Q: What does r2SCAN+rVV10 give for the reaction Sn-O + NH3 → Sn-NH2 + H-O of one molecule with one Sn-O bond in vitreous SnO₂ (TS for attack on Sn at one typical site: 2.07 Å bond, Sn with 5 O neighbors, leaving O with 3 Sn neighbors, angles to the bond 113° and 128°) (remark: a learned potential made the glass; other bonds change too; the attacked bond doesn't fully break)?
A: The Bader charge on the attacked Sn atom is 2.58 e, the leaving O Bader charge is -1.33 e, the AIM charge on the nitrogen atom from the reactant molecule is -1.35 e and the q_Bader(transferred H) is 0.65 e.

Q: What does r2SCAN+rVV10 give for the reaction Sn-O + H2 → Sn-H + H-O of one molecule with one Sn-O bond in amorphous ZnSnO3 (at one 2 Å bond picked as typical, with the attacked Sn bonded to 5 O, and the leaving O to 2 Sn and 1 Zn at angles of 126° and 132° to the bond, with the molecule beside it, before it reacts) (remark: a learned potential made the glass)?
A: The Bader charge on the attacked Sn atom is 2.50 e, the leaving O Bader charge is -1.28 e, the q_Bader(attacking H of the molecule) is 0.00 e and the q_Bader(transferred H) is -0.03 e.